| Crystal | Theory | Remark | Result |
|---|---|---|---|
| one Cl2 molecule on free-standing graphene with a six-atom hole (one ring) | r2SCAN+rVV10 | r2SCAN+rVV10 missed its lab check on the few such cases measured; one such state, which may not be the lowest | ΔE for dissociative chemisorption from the free gas -5.20 eV |
| isolated CO molecule on an unsupported 1H-MoS2 monolayer containing a one-ring hole (three Mo columns and three S columns removed) | RPBE-D3(0) on r2SCAN+rVV10 geometries | r2SCAN+rVV10 missed its lab check on the few such cases measured; the empty sheet may be in a higher spin state; one such state, which may not be the lowest | energy relative to the free gas when chemisorbed -1.55 eV |
| one Ne atom on free-standing monolayer 1H-MoS2 with a vacancy of one Mo and all its six S neighbours | rev-vdW-DF2 on r2SCAN+rVV10 geometries | r2SCAN+rVV10 missed its lab check on the few such cases measured; the empty opening is metastable; partly strain, at r2SCAN+rVV10's lattice constant | transition-state energy ETS for crossing the membrane, relative to the free gas 0.41 eV; energy difference between the permeation transition state and the physisorbed state 0.46 eV |